W₂O₅ (tungsten pentoxide) (C2/c), double counting: following, kelvin: 600 by r2SCAN+DMFT at 600 K → magnetic ions' share of the states at the poorer edge of the gap by DMFT, taken as 0 if there is no gap or a wide band sets it 0.00 %
MgPo (magnesium polonide) (P6₃mc) by r²SCAN → volume 36.9 Å³ per atom